Simulation summary

When LuO2 (C2/m) is calculated with GGA-PBEsol, the mean distance from the Lu site to its 8 nearest neighbours is 2.362 Å.